First-principles data

At the HSE06 level, Rb₂MgF₂I₂ (space group I4/mmm) shows a computed bandgap of 4.6 eV.